First-principles data

crystal	symmetry	theory	net spin moment [μB per atom]
K$_{4}$Au$_{8}$Ga	C2/m	r2SCAN	0.00
Sc$_{2}$SBr$_{2}$	R$\bar{3}$m	optB86b-vdW	0.00
Zr$_{3}$Ru	I$\bar{4}$2m	r2SCAN	0.00
LaIrSi-type BaPtAs	-	r2SCAN	0.00
LiMg$_{7}$	P$\bar{6}$m2	r2SCAN	0.00
In$_{12}$Sb(PF$_{6}$)$_{11}$F$_{6}$	P$\bar{3}$m1	r2SCAN	0.00
PbPo$_{2}$	I4/mcm	r²SCAN+rVV10	0.00
Ba2SiSe4	P21/m	r2SCAN	0.00
MgMnO$_{3}$ ilmenite	-	r²SCAN+U+rVV10	0.60
B2 PdAl	Pm$\bar{3}$m	PBEsol	0.00
RbBiTe$_{2}$	R$\bar{3}$m	r²SCAN+rVV10	0.00
BaHf$_{3}$N$_{4}$	P6$_{3}$/mmc	r2SCAN	0.00
Hf$_{4}$NiGe$_{4}$	C2/m	PBEsol	0.00
ScCd$_{3}$	P6$_{3}$/mmc	r2SCAN	0.00
Ag$_{2}$MgSnTe$_{4}$	I$\bar{4}$2m	r²SCAN+rVV10	0.00
CuGeAsS	Pca2$_{1}$	r2SCAN	0.00